First-principles data

Crystal	Space group	Case	Functional	Remark	Result
isolated TiO₂(101) slab of 4 cation layers cleaved from bulk anatase (I41/amd)	-	clean surface	r2SCAN+rVV10	not checked against measurements	⟨dM–O⟩ for surface μ_2-O 1.83 Å; avg. Bader charge of surface O (CN = 2) -1.03 e; ⟨dM–O⟩ for surface μ_3-O 1.97 Å; avg. Bader charge of surface O (CN = 3) -1.21 e
clean (110) surface of molybdenum	-	reaction MoCl5 → MoCl4* + Cl* at a full inhibitor layer of acetone (bound by acetone → C3H5O* + ½ H2; 4.6 per nm²), A = 1.54 nm² per cell	r2SCAN+rVV10	not checked against measurements; the inhibitors move aside, over an unknown barrier	reaction energy to the adsorbed products, relative to the separated reactants -1.82 eV
W substituting for Al at the Σ5 (210)[001] symmetric tilt grain boundary in L1_2-Al₃Sc	-	on an Al site at a distance of 2.9 Å from the grain boundary plane, 1 solute atom per 1.12 nm² of boundary	r²SCAN	not checked against measurements	solute segregation energy, referenced to a substitutional site in bulk Al₃Sc (negative values favour segregation) -0.42 eV
diamond cubic silicon	Fd3̄m, cubic	defect pair of a gold substitutional and a carbon substitutional, charge 0, Cs but nearly C3v symmetry, local vibrational mode: the 2nd highest of 2	r²SCAN	-	harmonic isotope shift ν(¹³C) − ν(¹²C) for substitution of the defect C atom -20.1 cm⁻¹
wurtzite-type AlN with gadolinium substituted on 16.7% of the cation sites	-	(0001) film, εxx = εyy = +3%, single SQS cell (Al₄₀Gd₈N₄₈)	LDA	the same calculation in r2SCAN+rVV10 missed its lab check	kt^2 17.8 %
C	Fd-3m	B on C's site, charge -1	HSE06	-	B–C interatomic distance (4 closest C neighbours) 1.57 Å; spring constant along the B–C axis for each of the 4 nearest C atoms 17.2 eV/Å²
RhCl(PF₃)₂* → Rh(PF₃)₂* + Cl* on Rh(111) precovered with 5.1 H/nm²	-	in-plane cell area 1.57 nm²	r2SCAN+rVV10//rev-vdW-DF2	the same calculation in rev-vdW-DF2 missed its lab check on clean surfaces' barriers; it may split as it lands; the slab's lower magnetic state isn't used	reaction barrier measured from the adsorbed reactant 0.25 eV
bare CoSi2(111), ending in a Si-Co-Si trilayer	-	C atom (bonded to 3 H and N; one of 8 alike) of intact adsorbed Sn(NMe2)4, coverage 0.91 per nm²	r2SCAN on r2SCAN+rVV10 geometries	partly dissociated, with a bond stretched by over 18%; at best metastable, as a reacted form is lower	Bader charge on C in the ground state 0.27 e; final-state partial charge on C from Bader analysis, including the charge of the core hole -0.79 e; increase in the adsorbate's Bader electron population with the core hole (an overestimate of the charge transfer) 0.50; initial-state C 1s CLS range over like atoms (max − min) 0.26 eV
freestanding (111)-oriented HfO₂ thin film 3 cation layers thick, cut from the ferroelectric orthorhombic Pca2_1 phase	-	polarization along c, 1 F⁻ adsorbed on the positive surface and 1 O replaced by F on the negative surface per 45 Å² cell	r2SCAN+rVV10	not checked against measurements	distance between cation planes 1 and 2, counting from the positively polarised side 2.948 Å; distance between cation planes 2 and 3, counting from the positively polarised side 2.926 Å
Ge(001)-(2×1):H surface, apart from the reacting sites	-	reaction H* + Cl* → HCl(g) (recombinative desorption) at the two atoms of one dimer (Ge-H and Sn-Cl), A = 2.56 nm² per surface cell	r2SCAN+rVV10	-	zero-point correction to the activation barrier -0.07 eV; zero-point energy correction to the reaction energy to the separated products -0.05 eV
Ru(0001) with 1 ML of H in fcc hollow sites	-	reaction BuSH → SBu* + H* (by S-H scission; BuSH = butanethiol), A = 1.01 nm² per cell	optB88-vdW//r2SCAN+rVV10	not checked against measurements	reaction energy to the adsorbed products, relative to the separated reactants 0.18 eV
one Pd adatom on freestanding perfect 1H-MoS₂ monolayer with the in-plane lattice expanded by 4% biaxially	-	-	rev-vdW-DF2 on r2SCAN+rVV10 geometries	not checked against measurements; assumes that the spin changes freely	through-plane migration barrier across the sheet from the landing site 3.20 eV
Cu6 adsorbed on the fluorinated α-Al₂O₃(0001) surface with 15.3 bridging F atoms per nm²	-	most favorable adsorption geometry found, cluster unreacted with the surface	rev-vdW-DF2	the same calculation in r2SCAN+rVV10 missed its lab check	energy gain per atom on clustering of isolated adatoms (positive if clustering is favourable) 1.84 eV; dissociation energy for loss of one atom as an isolated adatom 2.81 eV; excess energy per atom relative to the bulk metal 1.65 eV; average energy per atom needed to remove all atoms of the cluster from the surface to vacuum as free atoms 1.95 eV; binding energy relative to separate adsorbed clusters of 4 and 2 atoms (positive if bound) 2.69 eV; binding energy relative to separate adsorbed clusters of 3 and 3 atoms (positive if bound) 3.86 eV
beta-silicon nitride	P6₃/m, hexagonal	defect pair of substitutional magnesium on the silicon site and interstitial hydrogen, charge -1, C1 symmetry, local vibrational mode: the highest of 3 found about its light atoms, mainly a stretch of N-H	HSE06 at r2SCAN's lattice	further local modes may be missing; rough, as the stretch pulls hard on its neighbours	harmonic frequency ω 3011 cm⁻¹
wurtzite-type Zn₀.₆₇Mg₀.₃₃O with strontium substituted on 8.33% of the cation sites	-	zero external stress, random alloy modelled by one Zn₂₈Mg₁₆Sr₄O₄₈ SQS, no domain walls	r²SCAN	not checked against measurements	piezoelectric tensor component e33 1.50 C/m²; piezoelectric tensor component e31 -0.57 C/m²; piezoelectric tensor component e15 -0.49 C/m²; e31,f -1.43 C/m²
a-InGaZnO₄ (cooling rate 3 K/ps)	-	O atom (bonded to 2 In and 1 Ga; 3.94 Å from the defect) at interstitial H (charge -1; as H on metal; nearest metals Zn at 1.8 Å, Zn at 2.0 Å, Ga at 2.0 Å, Ga at 2.8 Å and Zn at 3.1 Å)	LAK on r2SCAN geometries	such values missed their lab check; a learned potential made the glass; usually not the lowest form at this charge	¹⁷O QCC (C_Q) 4.56 MHz
amorphous mixed oxide of indium, gallium and zinc in the atomic proportions 4:2:3	-	O atom (bonded to 4 In; 2.59 Å from the defect) at an O vacancy (charge 0; the missing O was bonded to 2 In and 2 Zn; nearest metals In at 2.1 Å, Zn at 2.1 Å, Zn at 2.6 Å, In at 3.2 Å and In at 3.5 Å)	HSE06 on r2SCAN geometries	such values missed their lab check; a learned potential made the glass; it may ionize in a larger cell; includes a lasting rearrangement of the glass	¹⁷O QCC (C_Q) -3.70 MHz
the reaction CH3C* → CH3* + C* on Ru/Si-terminated CsCl-type RuSi(110)	-	-	rev-vdW-DF2	not checked against measurements	reaction energy E_rxn, non-interacting separate adsorbates 0.90 eV
Mo((CH3)3CN)(N(CH3)2) adsorbed on Si-terminated tetragonal MoSi2(112)	-	-	rev-vdW-DF2	this method missed its lab check	formation energy taking Mo(s), CH₄(g), NH₃(g) and H₂(g) as the reference states 2.64 eV
H₂ as a molecular interstitial in an amorphous oxide with cation composition In:Zn = 1:5	-	-	HISS	a learned potential made the glass; not checked against measurements	site-to-site standard deviation of the lowest barrier for splitting H₂ into one metal-bonded hydrogen and a hydroxyl group in a single hop (sites beside voids, charge 0) 0.35 eV; σ of the lowest single-hop migration energy Em of H₂ over void-adjacent sites (q = 0) 0.15 eV
near-interface Si dangling bond (back bonds: 2 Si, 1 O) in Al₂O₃ on Si(001)	-	0.6 Å into the Si from interface 1, the upper (001) face of Si against Al2O3, total charge 0, reaction: Si-H → bare Si + H in a nearby bond	HISS	one path at one site in one model; the same calculation in HSE06 missed its lab check	forward activation energy 3.20 eV; ETS − EFS 0.85 eV; EFS − EIS 2.35 eV
Al₂SiO₅ glass	-	one N2 molecule, TS geometry, bottleneck site of one supercell, within a ring formed by 4 Al, 2 Si and 6 O atoms, centred 1.57 Å from the closest atom of the undistorted network, shortest contact N···O = 2.40 Å	r2SCAN+rVV10	a learned potential made the glass; bonds of the glass change; a lower path may be missing	Bader charge q_mol of the molecule -0.14 e; intramolecular bond distance 1.116 Å; maximum host-atom displacement 0.88 Å; strain energy of the glass network 1.37 eV
wet-etch reaction in which aqueous HF₂⁻ breaks the Si-Si bond of silicon modeled as a Si(SiH₃)₂(OH)-SiH₃ cluster	-	plus 4 explicit H2O, etchant conc. 1 M, proceeding associatively on a path other than the lowest found	ωB97M-V/SMD//B3LYP-D4	this method missed its lab check	Gibbs free energy of activation ΔG‡ at 25 °C for the greatest climb from the reactants or any previously reached minimum 76.5 kJ/mol
amorphous mixed oxide of indium, gallium and zinc in the atomic proportions 4:1:1	-	O atom (bonded to 2 In, 1 Ga and 1 Zn; 2.54 Å from the defect) at an O vacancy holding one H (charge +1; as H on metal; the missing O was bonded to 2 In, 1 Ga and 1 Zn; nearest metals Ga at 2.0 Å, Zn at 2.2 Å, In at 2.4 Å, In at 2.6 Å and In at 2.8 Å)	r²SCAN	not checked against measurements; a learned potential made the glass; without the cell's charged background, about 0.2 eV higher per unit of positive charge; with the core hole its sign may differ	O 1s binding energy shift in the initial-state approximation, relative to the O mean in the pristine film 0.45 eV; ΔEB(O 1s, initial state) with respect to the same site in the defect-free cell 0.17 eV